* indium(III) phosphide (InP) (space group F-43m, No. 216), primary knock-on phosphorus atom, struck atom coordinated to 4 In, 144 atoms per cell, 0 K, momentum transfer along [-0.08 -1 -0.75], 33° off the direction to a bonded atom, P lying 4.1 Å downrange at a lateral offset of 0.7 Å: r²SCAN molecular dynamics max. PKA displacement (E_PKA = 17.2 eV) 6.37 angstrom
* IGZO (InGaZnO4), primary knock-on oxygen atom, layered, Ga/Zn-ordered structure, axes b < a < c, bonded to 2 Ga and 2 Zn, 182-atom cell at 0 K, kicked about 3° off [-100], 58° from pointing at a bonded neighbour, on a line that passes 0.5 Å from the Ga atom 3.9 Å ahead: r²SCAN molecular dynamics max. PKA displacement (E_PKA = 11.9 eV) 2.48 angstrom, max. PKA displacement (E_PKA = 14.3 eV) 2.60 angstrom, max. PKA displacement (E_PKA = 17.2 eV) 2.70 angstrom, max. PKA displacement (E_PKA = 20.6 eV) 3.01 angstrom